Relaxed structures from a DFT study of these cases:
- the reaction Hf* + DME(g) → Hf(DME)* (DME = 1,2-dimethoxyethane) at a top Hf atom (originally bonded to 6 F; already out on the surface, 6.3 Å from its lattice site) on fluorinated monoclinic HfO2(-111), with 18.3 F per nm²
- the reaction Hf(DME)* + 4 F* → Hf vacancy + HfF4(DME)(g) (DME = 1,2-dimethoxyethane) at a top Hf atom (originally bonded to 6 F; already out on the surface, 6.3 Å from its lattice site) on fluorinated monoclinic HfO2(-111), with 18.3 F per nm²
- the reaction Hf* + 4 F* → Hf vacancy + HfF4(g) at a top Hf atom (originally bonded to 6 F; already out on the surface, 6.3 Å from its lattice site) on fluorinated monoclinic HfO2(-111), with 18.3 F per nm²
- the reaction Hf* + 4 F* + DME(g) → Hf vacancy + HfF4(DME)(g) (DME = 1,2-dimethoxyethane) at a top Hf atom (originally bonded to 6 F; already out on the surface, 6.3 Å from its lattice site) on fluorinated monoclinic HfO2(-111), with 18.3 F per nm²
- a top Hf atom (originally bonded to 6 F; already out on the surface, 6.3 Å from its lattice site) carrying 1 DME (DME = 1,2-dimethoxyethane) on fluorinated monoclinic HfO2(-111), with 18.3 F per nm²

They can include metastable forms and reference structures, such as a clean host or a free molecule. Learned potentials proposed many of the starting structures, and made any amorphous part.

A slab (C4F48H10Hf36O50), relaxed in r2SCAN+rVV10 with the first 48 atoms held:
148
Lattice="11.8704 0 0 -4.9449 11.0328 0 0 0 30" pbc="T T F"
F 9.338 1.95 6.002
F 3.736 5.632 6
F -1.868 9.308 6
F 6.496 1.331 6.55
F 0.893 5.012 6.549
F 7.156 8.689 6.55
F 2.478 2.904 6.79
F 8.741 6.584 6.793
F 3.136 10.257 6.793
F -0.059 2.375 6.91
F 6.208 6.051 6.912
F 0.603 9.726 6.913
F 7.902 3.656 7.112
F 2.297 7.333 7.113
F -3.308 11.009 7.113
F 10.588 0.273 7.436
F 4.982 3.952 7.436
F -0.624 7.63 7.437
O 4.238 0.622 7.831
Hf 9.644 2.478 7.787
O -1.368 4.301 7.831
Hf 4.039 6.155 7.787
O 4.898 7.978 7.832
Hf -1.566 9.832 7.787
Hf 6.326 0.195 8.047
Hf 0.721 3.875 8.045
Hf 6.986 7.552 8.046
Hf 3.796 2.488 8.232
Hf -1.809 6.166 8.234
Hf 4.457 9.844 8.233
F 8.348 0.873 8.5
F 2.743 4.551 8.499
F -2.862 8.229 8.502
Hf 0.484 0.349 8.714
Hf 6.749 4.027 8.713
Hf 1.143 7.705 8.713
F 1.806 2.053 8.871
O 5.873 2.157 8.941
F 8.072 5.729 8.873
O 0.267 5.835 8.941
F 2.467 9.407 8.875
O 6.533 9.512 8.942
O -0.677 2.062 9.205
O 5.588 5.74 9.205
O -0.017 9.419 9.206
O 8.494 3.226 9.455
O 2.889 6.904 9.455
O -2.716 10.583 9.456
O 3.785 2.925 10.181
O -1.796 6.537 10.177
O 4.483 10.279 10.155
O 6.552 0.213 10.46
O 0.974 3.845 10.496
O 7.29 7.569 10.472
O 0.224 0.233 10.786
O 6.471 3.947 10.815
O 0.865 7.61 10.817
Hf 5.433 2.002 11.106
Hf -0.07 5.621 11.094
Hf 6.168 9.315 11.087
O 4.876 7.774 11.175
O 4.172 0.43 11.318
Hf -0.328 2.227 11.308
Hf 5.975 6.002 11.286
Hf 0.357 9.675 11.321
O 9.56 1.691 11.492
Hf 8.519 3.51 11.508
O -1.349 4.039 11.474
O 4.047 5.367 11.548
Hf 2.931 7.15 11.505
Hf -2.703 10.84 11.536
Hf 8.315 0.11 11.636
O -1.587 9.057 11.565
Hf -2.849 7.47 11.702
Hf 2.74 3.807 11.774
O 8.042 5.559 11.978
O 2.407 9.235 11.957
O 1.731 1.895 12.052
O 7.173 1.925 12.289
O 1.675 5.588 12.303
O -3.983 9.273 12.369
O -1.138 6.537 12.596
O 5.1 10.194 12.607
O 4.413 2.878 12.702
O -0.412 1.385 13.308
O 6.046 6.353 13.335
O 0.494 10.064 13.379
O 3.436 7.554 13.504
O 8.548 3.669 13.593
O -2.426 10.96 13.709
O 8.061 0.074 13.766
O -3.163 7.263 13.834
O 2.269 3.595 13.946
F 0.901 7.449 13.952
Hf 7.725 5.454 14.111
Hf 2.268 9.165 14.075
Hf 1.38 1.688 14.181
F 6.254 3.801 14.295
F -0.005 4.932 14.253
Hf 10.257 0.011 14.397
Hf 7.584 2.038 14.39
F 6.308 8.737 14.534
F 5.515 1.406 14.557
Hf -1.116 6.764 14.552
Hf 4.263 3.341 14.727
Hf -3.406 9.17 14.681
O 3.96 5.303 14.821
O -1.357 8.711 14.847
Hf 1.872 5.581 14.862
Hf 4.877 7.13 14.962
O 9.472 1.698 15.091
Hf -0.639 10.636 15.117
F -4.603 10.878 15.114
F 4.066 9.357 15.212
F 3.207 1.663 15.374
F -2.464 5.514 15.44
F 6.596 5.958 15.708
F 1.14 9.535 15.72
F 0.499 2.333 15.751
F 2.681 7.289 15.768
F 0.236 6.479 16.062
F -2.46 10.404 16.131
F 7.333 0.889 16.191
F 7.944 3.228 16.175
F 8.124 8.197 16.292
F 2.014 4.54 16.438
F 5.014 3.236 16.506
F 10.226 0.058 16.686
F 5.022 7.522 16.838
F 4.761 0.178 16.894
Hf 9.059 1.672 17.124
H 2.936 9.214 17.804
H 5.936 1.72 18.011
F 10.325 2.802 17.958
H 6.635 4.184 18.051
H 4.657 9.57 18.097
O 8.305 0.093 18.519
H 8.346 4.464 18.499
C 3.651 9.699 18.47
O 7.721 2.526 18.71
C 7.427 3.946 18.76
C 6.55 1.704 18.91
H 1.389 10.611 18.926
C 7.067 0.324 19.24
H 3.561 9.306 19.483
H 5.978 2.103 19.751
H 7.13 4.187 19.781
H 7.298 0.208 20.302

A slab (C4F48H10Hf36O50), relaxed in r2SCAN+rVV10 with the first 48 atoms held:
148
Lattice="11.8704 0 0 -4.9449 11.0328 0 0 0 30" pbc="T T F"
F 9.338 1.95 6.002
F 3.736 5.632 6
F -1.868 9.308 6
F 6.496 1.331 6.55
F 0.893 5.012 6.549
F 7.156 8.689 6.55
F 2.478 2.904 6.79
F 8.741 6.584 6.793
F 3.136 10.257 6.793
F -0.059 2.375 6.91
F 6.208 6.051 6.912
F 0.603 9.726 6.913
F 7.902 3.656 7.112
F 2.297 7.333 7.113
F -3.308 11.009 7.113
F 10.588 0.273 7.436
F 4.982 3.952 7.436
F -0.624 7.63 7.437
O 4.238 0.622 7.831
Hf 9.644 2.478 7.787
O -1.368 4.301 7.831
Hf 4.039 6.155 7.787
O 4.898 7.978 7.832
Hf -1.566 9.832 7.787
Hf 6.326 0.195 8.047
Hf 0.721 3.875 8.045
Hf 6.986 7.552 8.046
Hf 3.796 2.488 8.232
Hf -1.809 6.166 8.234
Hf 4.457 9.844 8.233
F 8.348 0.873 8.5
F 2.743 4.551 8.499
F -2.862 8.229 8.502
Hf 0.484 0.349 8.714
Hf 6.749 4.027 8.713
Hf 1.143 7.705 8.713
F 1.806 2.053 8.871
O 5.873 2.157 8.941
F 8.072 5.729 8.873
O 0.267 5.835 8.941
F 2.467 9.407 8.875
O 6.533 9.512 8.942
O -0.677 2.062 9.205
O 5.588 5.74 9.205
O -0.017 9.419 9.206
O 8.494 3.226 9.455
O 2.889 6.904 9.455
O -2.716 10.583 9.456
O 4.48 10.277 10.145
O 3.785 2.93 10.177
O -1.8 6.537 10.18
O 6.539 0.208 10.449
O 0.975 3.85 10.486
O 7.298 7.553 10.478
O 0.225 0.234 10.788
O 6.473 3.948 10.817
O 0.865 7.615 10.815
Hf 5.438 2 11.105
Hf -0.07 5.625 11.089
Hf 6.173 9.306 11.068
O 4.885 7.768 11.165
O 4.165 0.431 11.328
Hf -0.332 2.233 11.298
Hf 5.983 5.993 11.303
Hf 0.352 9.673 11.33
O 9.565 1.68 11.475
Hf 8.517 3.493 11.517
O -1.345 4.038 11.473
Hf 2.935 7.166 11.506
Hf -2.708 10.841 11.54
Hf 8.296 0.116 11.618
O 4.054 5.376 11.57
O -1.596 9.057 11.577
Hf -2.853 7.463 11.717
Hf 2.735 3.817 11.761
O 8.059 5.53 12.012
O 2.403 9.242 11.959
O 1.712 1.911 12.063
O 7.174 1.922 12.287
O 1.678 5.602 12.294
O -3.993 9.271 12.368
O -1.131 6.546 12.593
O 5.078 10.191 12.559
O 4.395 2.871 12.676
O -0.437 1.394 13.325
O 6.094 6.361 13.35
O 0.505 10.07 13.382
O 3.483 7.61 13.498
O 8.632 3.604 13.609
O -2.484 10.974 13.717
O 8.077 0.085 13.753
O 2.278 3.62 13.941
O -3.159 7.263 13.855
F 0.919 7.467 13.94
Hf 7.771 5.401 14.145
Hf 2.286 9.189 14.101
Hf 1.367 1.719 14.184
F 6.268 3.803 14.173
F 0.005 4.961 14.269
Hf 5.326 11.001 14.331
F 5.53 1.418 14.516
Hf 7.627 2.017 14.456
Hf -1.103 6.808 14.539
F 6.291 8.805 14.493
Hf 4.286 3.354 14.679
Hf -3.415 9.194 14.69
O 3.96 5.318 14.806
O -1.365 8.745 14.845
Hf 1.883 5.603 14.865
Hf 4.905 7.124 14.945
Hf -0.632 10.668 15.13
F -4.676 10.909 15.233
F 3.221 1.687 15.342
F 4.094 9.446 15.274
O 9.451 1.462 15.359
F -2.414 5.538 15.46
F 0.53 2.462 15.726
F 6.619 5.924 15.714
F 2.691 7.329 15.734
F 1.144 9.588 15.722
F 7.924 3.411 16.034
F 0.238 6.536 16.062
F -2.472 10.429 16.126
F 7.215 1.128 16.296
F 8.094 8.214 16.292
F 5.059 3.298 16.445
F 1.99 4.609 16.472
F 5.071 7.532 16.799
F 4.735 0.228 16.886
Hf 8.925 1.913 17.356
H -0.377 3.811 17.407
F 10.763 1.604 17.756
H 6.767 4.476 17.762
H -0.919 5.443 17.897
O 9.547 3.933 18.065
C -0.945 4.382 18.134
H 5.413 2.329 18.349
F 8.53 0.377 18.401
H 8.689 5.79 18.419
C 7.26 4.205 18.695
O 7.41 2.772 18.753
C 8.653 4.773 18.819
H 6.405 1.011 19.024
C 6.177 2.069 19.077
H -0.562 4.199 19.139
H 6.647 4.533 19.537
H 8.998 4.771 19.858
H 5.889 2.358 20.088

A slab (C4F48H10Hf36O50), relaxed in r2SCAN+rVV10 with the first 48 atoms held:
148
Lattice="11.8704 0 0 -4.9449 11.0328 0 0 0 30" pbc="T T F"
F 9.338 1.95 6.002
F 3.736 5.632 6
F -1.868 9.308 6
F 6.496 1.331 6.55
F 0.893 5.012 6.549
F 7.156 8.689 6.55
F 2.478 2.904 6.79
F 8.741 6.584 6.793
F 3.136 10.257 6.793
F -0.059 2.375 6.91
F 6.208 6.051 6.912
F 0.603 9.726 6.913
F 7.902 3.656 7.112
F 2.297 7.333 7.113
F -3.308 11.009 7.113
F 10.588 0.273 7.436
F 4.982 3.952 7.436
F -0.624 7.63 7.437
O 4.238 0.622 7.831
Hf 9.644 2.478 7.787
O -1.368 4.301 7.831
Hf 4.039 6.155 7.787
O 4.898 7.978 7.832
Hf -1.566 9.832 7.787
Hf 6.326 0.195 8.047
Hf 0.721 3.875 8.045
Hf 6.986 7.552 8.046
Hf 3.796 2.488 8.232
Hf -1.809 6.166 8.234
Hf 4.457 9.844 8.233
F 8.348 0.873 8.5
F 2.743 4.551 8.499
F -2.862 8.229 8.502
Hf 0.484 0.349 8.714
Hf 6.749 4.027 8.713
Hf 1.143 7.705 8.713
F 1.806 2.053 8.871
O 5.873 2.157 8.941
F 8.072 5.729 8.873
O 0.267 5.835 8.941
F 2.467 9.407 8.875
O 6.533 9.512 8.942
O -0.677 2.062 9.205
O 5.588 5.74 9.205
O -0.017 9.419 9.206
O 8.494 3.226 9.455
O 2.889 6.904 9.455
O -2.716 10.583 9.456
O 3.807 2.925 10.188
O -1.785 6.571 10.171
O 4.471 10.255 10.169
O 6.584 0.216 10.469
O 1.006 3.874 10.529
O 7.273 7.569 10.462
O 0.224 0.244 10.811
O 6.478 3.931 10.826
O 0.867 7.597 10.821
Hf 5.467 1.996 11.12
Hf -0.075 5.637 11.108
Hf 6.167 9.328 11.085
O 4.878 7.782 11.243
O 4.2 0.422 11.294
Hf -0.297 2.298 11.292
O -1.393 4.094 11.342
Hf 5.971 5.996 11.287
Hf 0.36 9.673 11.306
O 9.569 1.691 11.476
Hf 8.528 3.49 11.523
O 4.035 5.37 11.526
Hf 2.93 7.15 11.522
Hf -2.677 10.827 11.506
O -1.586 9.038 11.552
Hf 8.337 0.115 11.668
Hf -2.857 7.457 11.69
Hf 2.77 3.799 11.784
O 1.854 1.828 11.988
O 8.017 5.563 11.981
O 2.377 9.222 11.975
O 7.185 1.877 12.362
O 1.678 5.586 12.365
O -3.999 9.244 12.369
O -1.172 6.528 12.62
O 5.153 10.261 12.636
O 4.466 2.894 12.728
O -0.305 2.18 13.253
O 5.968 6.242 13.361
O 0.397 10.003 13.381
O 8.539 3.675 13.614
O 3.407 7.576 13.56
O -2.422 10.951 13.659
O -3.225 7.261 13.832
O 3.047 10.977 13.801
O 2.263 3.546 13.94
F 0.828 7.398 13.983
Hf 1.347 1.704 14.055
Hf 7.684 5.433 14.108
Hf 2.107 9.107 14.096
F -0.105 4.894 14.27
Hf 7.667 1.966 14.499
F 6.324 3.693 14.547
F -4.789 10.918 14.53
F 5.488 1.332 14.604
Hf -1.188 6.766 14.581
F 6.077 8.702 14.571
Hf -3.5 9.186 14.592
Hf 4.993 10.64 14.576
O 9.661 1.56 14.823
Hf 4.276 3.251 14.768
O 3.891 5.194 14.857
Hf 1.781 5.48 14.856
O -1.48 8.716 14.921
Hf 4.781 6.983 15.03
Hf -0.748 10.632 15.126
F 3.123 1.659 15.393
F 9.325 5.555 15.472
F 3.775 9.272 15.473
F 6.566 5.945 15.728
F 1.004 9.516 15.741
F 0.271 2.073 15.85
F 2.61 7.095 15.819
F -2.733 10.513 16.034
F 7.477 0.874 16.141
F 0.164 6.436 16.072
F 8.432 3.152 16.228
F 7.893 8.323 16.232
F 1.834 4.353 16.396
F 10.469 0.036 16.595
F 4.911 3.167 16.588
Hf 10.219 2.197 16.696
F 4.542 0.111 16.933
F 4.948 7.457 16.873
F -1.064 3.941 17.131
H 1.504 0.881 17.942
H 7.222 2.583 17.938
H 1.364 2.668 17.939
O 8.985 1.624 18.447
O -0.349 1.69 18.49
C 1.103 1.753 18.46
H 7.021 0.963 18.637
C 7.572 1.899 18.699
H 6.141 10.706 18.699
C 11.006 0.601 19.266
H 1.453 1.788 19.492
C 9.579 0.972 19.59
H 7.5 2.352 19.688
H 8.993 0.082 19.83
H 11.579 0.515 20.192
H 9.534 1.681 20.421

A slab (C4F48H10Hf36O50), relaxed in r2SCAN+rVV10 with the first 48 atoms held:
148
Lattice="11.8704 0 0 -4.9449 11.0328 0 0 0 30" pbc="T T F"
F 9.338 1.95 6.002
F 3.736 5.632 6
F -1.868 9.308 6
F 6.496 1.331 6.55
F 0.893 5.012 6.549
F 7.156 8.689 6.55
F 2.478 2.904 6.79
F 8.741 6.584 6.793
F 3.136 10.257 6.793
F -0.059 2.375 6.91
F 6.208 6.051 6.912
F 0.603 9.726 6.913
F 7.902 3.656 7.112
F 2.297 7.333 7.113
F -3.308 11.009 7.113
F 10.588 0.273 7.436
F 4.982 3.952 7.436
F -0.624 7.63 7.437
O 4.238 0.622 7.831
Hf 9.644 2.478 7.787
O -1.368 4.301 7.831
Hf 4.039 6.155 7.787
O 4.898 7.978 7.832
Hf -1.566 9.832 7.787
Hf 6.326 0.195 8.047
Hf 0.721 3.875 8.045
Hf 6.986 7.552 8.046
Hf 3.796 2.488 8.232
Hf -1.809 6.166 8.234
Hf 4.457 9.844 8.233
F 8.348 0.873 8.5
F 2.743 4.551 8.499
F -2.862 8.229 8.502
Hf 0.484 0.349 8.714
Hf 6.749 4.027 8.713
Hf 1.143 7.705 8.713
F 1.806 2.053 8.871
O 5.873 2.157 8.941
F 8.072 5.729 8.873
O 0.267 5.835 8.941
F 2.467 9.407 8.875
O 6.533 9.512 8.942
O -0.677 2.062 9.205
O 5.588 5.74 9.205
O -0.017 9.419 9.206
O 8.494 3.226 9.455
O 2.889 6.904 9.455
O -2.716 10.583 9.456
O 3.811 2.94 10.179
O -1.786 6.563 10.175
O 4.47 10.269 10.163
O 6.584 0.216 10.465
O 1.009 3.88 10.536
O 7.279 7.556 10.467
O 0.219 0.238 10.81
O 6.476 3.941 10.821
O 0.877 7.606 10.822
Hf 5.469 1.992 11.115
Hf -0.072 5.64 11.112
Hf 6.168 9.326 11.081
O 4.192 0.414 11.245
O 4.874 7.782 11.208
Hf -0.295 2.29 11.314
Hf 5.979 5.999 11.297
Hf 0.357 9.68 11.298
O -1.382 4.091 11.356
O 9.577 1.694 11.475
Hf 8.527 3.491 11.502
Hf 2.939 7.157 11.519
Hf -2.68 10.829 11.506
O 4.048 5.369 11.564
O -1.578 9.034 11.56
Hf 8.334 0.134 11.666
Hf -2.852 7.455 11.699
Hf 2.769 3.788 11.776
O 1.811 1.837 11.982
O 8.027 5.537 12.011
O 2.384 9.248 11.978
O 7.208 1.913 12.328
O 1.685 5.601 12.374
O -3.983 9.229 12.351
O -1.152 6.544 12.624
O 5.121 10.254 12.613
O 4.408 2.786 12.698
O -0.367 2.092 13.293
O 6.034 6.365 13.351
O 0.43 10.075 13.376
O 3.423 7.608 13.544
O 8.655 3.657 13.641
O -2.379 10.957 13.635
O -3.196 7.258 13.847
O 8.035 0.027 13.857
O 2.274 3.556 13.931
F 0.844 7.465 13.98
Hf 1.353 1.711 14.071
F 6.248 3.818 14.121
Hf 7.702 5.431 14.134
Hf 2.15 9.158 14.077
F -0.084 4.93 14.264
F -4.74 10.892 14.305
Hf 7.787 2.09 14.513
F 6.123 8.72 14.537
Hf -1.172 6.78 14.588
Hf -3.487 9.19 14.591
Hf 5.07 10.684 14.555
Hf 4.325 3.308 14.722
F 5.712 1.404 14.776
O 3.908 5.244 14.761
Hf 1.815 5.534 14.794
O -1.449 8.747 14.928
Hf 4.815 7.022 14.998
Hf -0.732 10.662 15.088
F 3.24 1.642 15.301
O 9.545 1.415 15.401
F 3.839 9.31 15.438
F 9.353 5.532 15.478
F 6.534 5.89 15.716
F 1.109 9.66 15.733
F 2.654 7.133 15.805
F 0.393 1.898 15.871
F -2.79 10.558 15.995
F 7.542 3.104 16.109
F 0.185 6.481 16.062
F 7.948 8.279 16.226
F 1.854 4.428 16.344
F 5.964 10.588 16.433
F 4.829 3.312 16.559
F 5.022 7.528 16.84
F 4.476 0.06 16.933
Hf 10.609 1.493 17.296
F -0.903 3.309 17.702
H 1.507 2.932 17.8
H 2.665 1.564 17.9
F 8.856 1.606 18.018
H 4.41 9.29 18.209
H 6.841 9.462 18.177
O 0.686 1.133 18.364
C 1.808 2.056 18.359
H 3.497 10.687 18.888
O 5.537 10.886 18.948
C 4.359 10.039 19.001
H -3.054 10.598 18.97
C 6.731 10.085 19.067
C 0.937 0.024 19.241
H 2.028 2.326 19.394
H 6.642 9.444 19.947
H 4.343 9.549 19.976
H 0.987 0.414 20.262

A slab (C4F48H10Hf36O50), relaxed in r2SCAN+rVV10 with the first 48 atoms held:
148
Lattice="11.8704 0 0 -4.9449 11.0328 0 0 0 30" pbc="T T F"
F 9.338 1.95 6.002
F 3.736 5.632 6
F -1.868 9.308 6
F 6.496 1.331 6.55
F 0.893 5.012 6.549
F 7.156 8.689 6.55
F 2.478 2.904 6.79
F 8.741 6.584 6.793
F 3.136 10.257 6.793
F -0.059 2.375 6.91
F 6.208 6.051 6.912
F 0.603 9.726 6.913
F 7.902 3.656 7.112
F 2.297 7.333 7.113
F -3.308 11.009 7.113
F 10.588 0.273 7.436
F 4.982 3.952 7.436
F -0.624 7.63 7.437
O 4.238 0.622 7.831
Hf 9.644 2.478 7.787
O -1.368 4.301 7.831
Hf 4.039 6.155 7.787
O 4.898 7.978 7.832
Hf -1.566 9.832 7.787
Hf 6.326 0.195 8.047
Hf 0.721 3.875 8.045
Hf 6.986 7.552 8.046
Hf 3.796 2.488 8.232
Hf -1.809 6.166 8.234
Hf 4.457 9.844 8.233
F 8.348 0.873 8.5
F 2.743 4.551 8.499
F -2.862 8.229 8.502
Hf 0.484 0.349 8.714
Hf 6.749 4.027 8.713
Hf 1.143 7.705 8.713
F 1.806 2.053 8.871
O 5.873 2.157 8.941
F 8.072 5.729 8.873
O 0.267 5.835 8.941
F 2.467 9.407 8.875
O 6.533 9.512 8.942
O -0.677 2.062 9.205
O 5.588 5.74 9.205
O -0.017 9.419 9.206
O 8.494 3.226 9.455
O 2.889 6.904 9.455
O -2.716 10.583 9.456
O 3.79 2.911 10.185
O -1.794 6.568 10.183
O 4.486 10.302 10.155
O 6.592 0.198 10.47
O 1.011 3.873 10.53
O 7.268 7.554 10.486
O 0.208 0.257 10.804
O 6.48 3.95 10.813
O 0.88 7.611 10.824
Hf 5.469 1.998 11.105
Hf -0.096 5.659 11.14
Hf 6.161 9.313 11.072
O 4.853 7.778 11.21
O 4.203 0.417 11.256
Hf -0.263 2.309 11.261
O -1.379 4.087 11.302
Hf 5.967 5.996 11.293
Hf 0.359 9.674 11.293
Hf 8.543 3.507 11.52
O 4.022 5.359 11.55
Hf 2.926 7.136 11.501
O -1.579 9.044 11.538
Hf -2.679 10.857 11.498
O 9.665 1.692 11.621
Hf 8.35 0.13 11.677
Hf -2.827 7.454 11.743
Hf 2.774 3.765 11.822
O 8.008 5.543 12.016
O 2.423 9.233 11.989
O 1.745 1.833 12.052
O 7.232 1.912 12.269
O -3.965 9.262 12.305
O 1.647 5.595 12.375
O 5.059 10.151 12.604
O 4.474 2.829 12.69
O -1.142 6.552 12.673
F -0.19 2.632 13.335
O 5.958 6.352 13.343
O 0.429 9.966 13.364
O 8.714 3.671 13.611
O 3.283 7.422 13.589
O -2.284 10.938 13.591
O 8.046 0.044 13.872
O -3.249 7.333 13.883
O 2.383 3.621 13.951
O 0.158 0.076 14.105
Hf 7.64 5.386 14.109
Hf 2.17 9.163 14.064
Hf 1.443 1.657 14.257
F 0.835 7.467 14.321
Hf 7.694 2.114 14.436
F 6.191 8.724 14.434
Hf -3.543 9.374 14.442
O 6.438 3.759 14.511
F -0.023 5.144 14.549
Hf 5.189 10.726 14.509
F 5.663 1.292 14.644
Hf 2 5.59 14.696
Hf -1.271 6.841 14.731
Hf 4.5 3.33 14.771
F 9.765 1.621 14.851
O 4.07 5.257 14.909
Hf 4.846 7.081 15.009
O -1.565 8.846 14.971
Hf -0.696 10.66 15.062
F 3.331 1.63 15.225
F 3.941 9.209 15.28
F 9.226 5.506 15.484
F 6.594 6.148 15.737
F 1.185 9.776 15.72
F 0.658 2.215 15.903
F 2.853 7.115 15.943
F -2.979 10.808 15.868
F 7.697 1.921 16.334
F 7.784 8.591 16.298
F 1.787 4.753 16.376
F 5.858 10.446 16.446
F -0.492 6.848 16.497
F 4.759 3.126 16.652
F 5.315 7.895 16.871
F -0.626 10.911 16.962
H 11.021 1.79 17.717
H 1.571 1.121 17.775
Hf 6.598 9.138 18.007
H -2.552 7.626 18.076
H -1.242 8.84 18.114
H 9.887 0.719 18.61
C 10.843 1.229 18.635
C -2.145 8.48 18.603
O -3.138 9.534 18.561
O -0.003 0.209 18.774
C 1.326 0.783 18.782
F 7.026 7.559 18.968
F 5.025 9.483 19.014
H -1.679 10.938 18.99
C -2.713 10.722 19.257
H 1.34 1.631 19.469
H 10.901 1.883 19.504
H -1.955 8.214 19.644
H -2.808 10.54 20.332

A slab (C4F48H10Hf36O50), relaxed in r2SCAN+rVV10 with the first 48 atoms held:
148
Lattice="11.8704 0 0 -4.9449 11.0328 0 0 0 30" pbc="T T F"
F 9.338 1.95 6.002
F 3.736 5.632 6
F -1.868 9.308 6
F 6.496 1.331 6.55
F 0.893 5.012 6.549
F 7.156 8.689 6.55
F 2.478 2.904 6.79
F 8.741 6.584 6.793
F 3.136 10.257 6.793
F -0.059 2.375 6.91
F 6.208 6.051 6.912
F 0.603 9.726 6.913
F 7.902 3.656 7.112
F 2.297 7.333 7.113
F -3.308 11.009 7.113
F 10.588 0.273 7.436
F 4.982 3.952 7.436
F -0.624 7.63 7.437
O 4.238 0.622 7.831
Hf 9.644 2.478 7.787
O -1.368 4.301 7.831
Hf 4.039 6.155 7.787
O 4.898 7.978 7.832
Hf -1.566 9.832 7.787
Hf 6.326 0.195 8.047
Hf 0.721 3.875 8.045
Hf 6.986 7.552 8.046
Hf 3.796 2.488 8.232
Hf -1.809 6.166 8.234
Hf 4.457 9.844 8.233
F 8.348 0.873 8.5
F 2.743 4.551 8.499
F -2.862 8.229 8.502
Hf 0.484 0.349 8.714
Hf 6.749 4.027 8.713
Hf 1.143 7.705 8.713
F 1.806 2.053 8.871
O 5.873 2.157 8.941
F 8.072 5.729 8.873
O 0.267 5.835 8.941
F 2.467 9.407 8.875
O 6.533 9.512 8.942
O -0.677 2.062 9.205
O 5.588 5.74 9.205
O -0.017 9.419 9.206
O 8.494 3.226 9.455
O 2.889 6.904 9.455
O -2.716 10.583 9.456
O 3.786 2.918 10.192
O -1.793 6.562 10.175
O 4.483 10.302 10.157
O 6.585 0.209 10.471
O 1.004 3.851 10.514
O 7.275 7.552 10.473
O 0.213 0.259 10.804
O 6.482 3.946 10.813
O 0.873 7.615 10.816
Hf 5.457 2.005 11.112
Hf -0.067 5.643 11.109
Hf 6.154 9.314 11.07
O 4.868 7.772 11.19
O 4.197 0.419 11.263
Hf -0.268 2.303 11.259
O -1.373 4.085 11.323
Hf 5.966 5.989 11.288
Hf 0.362 9.675 11.295
Hf 8.543 3.503 11.521
Hf 2.924 7.134 11.508
O -1.582 9.038 11.539
Hf -2.678 10.85 11.497
O 9.652 1.694 11.6
O 4.039 5.356 11.555
Hf 8.342 0.131 11.679
Hf -2.847 7.456 11.709
Hf 2.764 3.786 11.843
O 8.009 5.54 12.02
O 2.411 9.241 11.969
O 1.75 1.83 12.071
O 7.224 1.918 12.279
O 1.667 5.59 12.299
O -3.972 9.257 12.304
O -1.151 6.546 12.633
O 5.077 10.173 12.607
O 4.456 2.84 12.709
F -0.231 2.522 13.342
O 5.957 6.31 13.354
O 0.436 9.981 13.367
O 3.422 7.541 13.535
O 8.714 3.666 13.631
O -2.279 10.893 13.6
O 8.046 0.038 13.871
O -3.223 7.323 13.855
O 2.331 3.623 14
Hf 7.657 5.383 14.121
F 0.883 7.431 14.061
Hf 2.191 9.147 14.058
O 0.185 0.025 14.179
Hf 1.452 1.63 14.244
F -0.048 4.987 14.337
Hf 7.683 2.107 14.446
F 6.189 8.702 14.433
Hf -3.523 9.337 14.45
O 6.426 3.763 14.516
Hf 5.192 10.701 14.523
Hf -1.191 6.816 14.599
F 5.667 1.281 14.665
Hf 4.48 3.348 14.779
F 9.752 1.59 14.887
O 3.965 5.267 14.97
Hf 1.834 5.489 14.985
Hf 4.821 7.057 14.963
O -1.504 8.767 15.014
Hf -0.68 10.632 15.072
F 3.338 1.614 15.206
F 3.925 9.232 15.331
F 9.322 5.557 15.477
F 6.611 6.139 15.733
F 1.163 9.67 15.722
F 0.664 2.166 15.905
F 2.73 7.159 15.884
F -2.871 10.718 15.901
F 0.11 6.54 16.147
F 7.686 1.952 16.348
F 7.778 8.551 16.291
F 5.86 10.405 16.475
F 1.827 4.531 16.592
F 4.737 3.127 16.658
F 5.276 7.845 16.855
F -0.542 10.941 16.964
H 1.478 1.053 17.755
H 10.943 1.682 17.765
H -2.556 7.579 18.044
H -1.262 8.826 18.034
Hf 6.569 9.059 17.998
O -3.156 9.472 18.55
C -2.142 8.443 18.552
H 9.839 0.603 18.684
C 10.79 1.125 18.69
O -0.041 0.121 18.818
C 1.278 0.716 18.772
F 7.047 7.458 18.903
H -1.705 10.908 18.905
F 5.019 9.359 19.055
C -2.724 10.674 19.217
H 1.305 1.568 19.453
H 10.854 1.786 19.554
H -1.904 8.179 19.583
H -2.77 10.499 20.297
